trigonal SeAs2O6F2 in P-3, No. 147 by r2SCAN+D3(BJ) -> electron effective mass m* 0.74 m_e